Calculated properties

PET-MAD-S 1.6 (machine-learned potential) gives triclinic RbLiH2Br3Cl (P1) a shear modulus (Hill average) of 5.83 GPa, a Young's modulus (Hill average) of 15.06 GPa, a highest zone-centre vibration of the computed cell of 1416 cm⁻¹, an energy of mixing from RbLiH2Cl4 and RbLiH2Br4 in the I222 structure of -0.552 meV/atom, a Poisson's ratio (Hill average) of 0.291 and a longitudinal speed of sound in a polycrystal of 2.615 km/s. HSE06 gives the (100) surface of NaHgPS4 (I-4) (9.5 Å film) (remark: doubtful: it includes the strain energy of another functional's geometry) a surface energy of 0.11 J/m². r2SCAN predicts that triclinic Nb3VO10 (P1) has a volume of 13.5 Å³ per atom. HISS predicts that a (010)-oriented surface of orthorhombic MgCdZnTe3 (Imm2) (d_slab = 4.5 Å) has a calculated smallest direct gap of 3.290 eV. MACE-MPA-0 (machine-learned potential) predicts that tetragonal CaSc4Ni5 (P4/mmm) has a bulk modulus of 92 GPa. PET-OMAD-S (machine-learned potential) gives tetragonal VIr2Zn (P4/mmm) (remark: without LO-TO splitting) a highest zone-center phonon of 284 cm⁻¹. PBEsol predicts that a neutral Cu interstitial in La6ZrO12 (R-3) (38-atom cell, from the pure elements) has a formation energy of -1.79 eV. r2SCAN predicts that orthorhombic Hf2Ga2Al (Fdd2) has a lattice constant a of 9.340 Å, a lattice constant b of 13.91 Å, a lattice constant c of 5.379 Å, a density of 9.950 g/cm³, a mean distance to the nearest neighbour of 2.637 Å and a shortest distance between two atoms of 2.528 Å. SCAN+rVV10 gives molybdenum at the titanium position in tetragonal ordered Hf0.25Zr0.25Ti0.5N (P4/mmm) (site fraction 1/8) a density of states within about 0.4 eV of the Fermi level of 0.439 states/eV per atom. r2SCAN predicts that zirconium at the titanium position in LiNbO3-type zinc metatitanate (site fraction 1/8) has a substitution energy of -0.71 eV. r2SCAN predicts that a neutral yttrium vacancy defect in rhombohedral YRh4Ga2Al (R-3m) (cell size N_atoms = 32) has a density of states within about 0.4 eV of the Fermi level of 0.243 states/eV per atom. PBEsol predicts that a (010)-oriented surface of monoclinic Pb2FeBiO6 (C2/m) (d_slab = 8.5 Å) (remark: not the ground state) has a work function of 5.31 eV. r2SCAN+D4+SOC predicts that a sheet of InBi2Se4 (R-3m) (1 layer) has a work function of 4.73 eV. r2SCAN+rVV10 predicts that neutral antisite selenium on the tellurium sublattice (site 2 of 3) in monoclinic ordered FeTe1.5Se0.5 (Pm) (24-site supercell, all Δμ = 0 relative to the elemental phases) has a formation energy of -0.30 eV. MACE-MPA-0 (machine-learned potential) gives rhombohedral Sc2Co3Pt (R-3m) a formation energy of -0.55 eV per atom. SCAN predicts that monoclinic Hf4TaNb2C7 (Cm) has a calculated band gap of 0.00 eV. HSE06 gives a neutral aluminum vacancy defect in monoclinic LaAlTa2O8 (Cm) (cell size N_atoms = 48) a calculated gap between filled and empty levels of 2.542 eV, a net spin moment of the cell of 1 μB and a largest spin moment on one atom of 0.812 μB. PBEsol gives orthorhombic KCNSe (Pbcm) a volume of 22.1 Å³ per atom. HSE06 gives gallium at the silicon position in rhombohedral Co3Al3Si (R-3m) (site fraction 1/4) (remark: doubtful) a net spin moment of the cell of 6.229 μB. PBEsol predicts that a (101)-oriented surface of tetragonal Ti3CoZn2 (P4/mmm) (d_slab = 11.5 Å) has a surface energy of 2.00 J/m². r2SCAN+rVV10 gives SrFe2P4 (I4/mmm) a density of states within about 0.4 eV of the Fermi level of 0.526 states/eV per atom. PBEsol predicts that a neutral Ti-on-Ni antisite (next to 12 Ni) in TiNi7 (Fm-3m) (32-atom cell, Ti-rich) has a formation energy of -2.71 eV. PET-OMat-S (machine-learned potential) predicts that a (110)-oriented surface of tetragonal K3In2Br5 (I4/mmm) (d_slab = 13.0 Å) has a surface energy of 0.07 J/m². AM05 gives a neutral strontium vacancy defect in monoclinic SrGeSe3 (C2/m) (30-site supercell, all Δμ = 0 relative to the elemental phases) (remark: doubtful: it includes the strain energy of another functional's geometry) a formation energy of 5.26 eV. PBEsol predicts that a neutral barium vacancy defect in rhombohedral BaMgAuAg (R3m) (cell size N_atoms = 32) has a density of states within about 0.4 eV of the Fermi level of 0.465 states/eV per atom. r2SCAN+SOC gives a neutral molybdenum vacancy defect (site 3 of 3) in rhombohedral WMo5N6 (R32) (cell size N_atoms = 48) a density of states within about 0.4 eV of the Fermi level of 0.492 states/eV per atom. HSE06 gives calcium titanate-type magnesium aluminate a calculated widest gap near the Fermi level of 7.116 eV and a calculated gap between filled and empty levels of 7.116 eV. r2SCAN+SOC gives the (110) surface of ScCuSnS3 (Cmc21) (3.6 Å film) (remark: doubtful: it includes the strain energy of another functional's geometry) a surface energy of 0.47 J/m². HSE06 gives Cu substituting for Mn in MnFe4 (R-3m) (1 in 7) a density of states within about 0.4 eV of the Fermi level of 0.392 states/eV per atom, a spin polarisation near the Fermi level of -57.56 %, a net spin moment of the cell of 97.94 μB and a largest spin moment on one atom of 3.552 μB. r2SCAN predicts that a neutral N vacancy (site 3 of 4) in V3W3N4 (P4mm) (40-atom cell) has a density of states within about 0.4 eV of the Fermi level of 0.487 states/eV per atom. mBEEF predicts that a (110)-oriented surface of B2 LiTl (d_slab = 16.9 Å) has a calculated band gap of 0.00 eV. optB86b-vdW+U predicts that iron at the manganese position in a sheet of MnS2 (manganese disulfide) (doped with 25% iron) has a net spin moment of the cell of 13.01 μB and a largest spin moment on one atom of 3.833 μB.